At the DFT (r2SCAN) level, LiRhPdSn [F-43m, no. 216] shows a calculated electronic band gap of 0.00 eV.